{"formula": "Nb2W2CN3", "sg": "Pmm2", "case": "on the lattice of V2W2CN3", "xc": "r2SCAN+SOC", "DOS near E_F (about ±0.2 eV) [states/eV per atom]": 0.245}
{"formula": "Ag3Al5", "sg": "Fmm2", "xc": "r²SCAN", "remark": "doubtful", "DOS near E_F (about ±0.2 eV) [states/eV per atom]": 0.340}
{"formula": "LaYAgZn", "sg": "F-43m", "xc": "AM05", "DOS near E_F (about ±0.2 eV) [states/eV per atom]": 1.083, "average band velocity magnitude at E_F [10⁵ m/s]": 3.001}
{"formula": "A15 Zr3Sn", "xc": "r2SCAN-L", "DOS near E_F (about ±0.2 eV) [states/eV per atom]": 1.399}
{"formula": "β-PdCu", "case": "external pressure of 12 GPa", "xc": "GGA-PBEsol", "DOS near E_F (about ±0.2 eV) [states/eV per atom]": 0.949, "average band velocity magnitude at E_F [10⁵ m/s]": 3.219}
{"formula": "Ba4Cu", "sg": "Pm-3m", "case": "on the lattice of Ba4Pt", "xc": "vdW-DF-C09", "DOS near E_F (about ±0.2 eV) [states/eV per atom]": 0.973}
{"formula": "A15 Nb3Ge", "sg": "Pm-3n", "case": "+1.5% uniaxial strain along [001]", "xc": "WC", "DOS near E_F (about ±0.2 eV) [states/eV per atom]": 1.324, "uniaxial stress (tension positive) [GPa]": 2.579}
{"formula": "YPt2Al", "sg": "P6_3/mmc", "xc": "LAK", "DOS near E_F (about ±0.2 eV) [states/eV per atom]": 0.493}
{"formula": "In4Bi", "sg": "P-3m1", "xc": "DFT-LDA", "DOS near E_F (about ±0.2 eV) [states/eV per atom]": 0.415}
{"formula": "W2C", "sg": "R-3m", "xc": "r²SCAN", "DOS near E_F (about ±0.2 eV) [states/eV per atom]": 0.424, "average band velocity magnitude at E_F [10⁵ m/s]": 6.378, "free-carrier plasma energy averaged over all directions [eV]": 6.420, "unscreened plasma energy in the basal plane [eV]": 6.785, "Drude plasma energy ħω_p along the c axis [eV]": 5.619, "direction-averaged resistivity scaling figure of merit (ρ_0λ) [10⁻¹⁶ Ω m²]": 8.531}
{"formula": "TaTi5C3", "sg": "P31m", "xc": "DFT-LDA", "DOS near E_F (about ±0.2 eV) [states/eV per atom]": 0.937}
{"formula": "CaAuSb", "sg": "P63mc", "case": "+1.2% uniaxial strain along [1-100]", "xc": "HSE", "DOS near E_F (about ±0.2 eV) [states/eV per atom]": 0.016, "strain energy E_s [meV per atom]": 1.087, "uniaxial stress (tension positive) [GPa]": 1.138}